r2SCAN run on Fe2Co7Al2B8 (Imm2) finished: E_form = -0.3 eV per atom
DD-r2SCANH with spin-orbit coupling run on Mg2GaNbO6 (R3) finished: computed Eg = 6.3 eV
r2SCAN run on Cs4BiSb3 (P-1) finished: net spin moment = 0.0 Bohr magnetons per atom
G₀W₀@r2SCAN run on Cu2Zn3Ga (P-3m1) finished: G0W0 quasiparticle lifetime of electrons 2 eV above the Fermi level = 16.7 fs, inelastic mean free path (IMFP) of 2 eV electrons from G₀W₀ = 23.6 nm, inelastic mean free path (IMFP) of 5 eV electrons from G₀W₀ = 5.3 nm, quasihole lifetime at 2 eV from one-shot GW = 22.0 fs, hole IMFP at 2 eV (G0W0) = 24.1 nm
r2SCAN, static, by perturbation theory run on ordered CdTe0.875Se0.125 (F-43m) finished: maximum static SHG coefficient for parallel polarizations = 75.51 pm/V, powder-averaged static SHG coefficient = 55.27 pm/V
HSE06 run on half-Heusler LiMgSb (F-43m) finished: assured HSE06 electron DOS effective mass = 0.65 m₀, smallest vertical energy difference, up to 5 eV, between the electron band and the next band near the conduction band edge in HSE06 = 0.95 eV, limited electron density-of-states effective mass (HSE06) = 0.65 m₀
r2SCAN run on TiW8Bi (I4/mmm), no spin finished: volume per atom = 18 Å³ per atom
r2SCAN run on ordered Sr0.5Ca1.5Cd (P6/mmm) finished: volume per atom = 39 Å³ per atom
r2SCAN run on MoGaGe2 (P4_2/mnm) finished: modulus of rigidity (G) = 59 GPa, E = 152 GPa
r2SCAN+rVV10 run on Mg4GeTe5 (R-3m) finished: E_form = -0.8 eV per atom
r2SCAN run on TlLaTeSe (F-43m) finished: bulk modulus K = 34 GPa
r2SCAN run on TaMoN (P4/nmm) finished: E_form = -0.9 eV per atom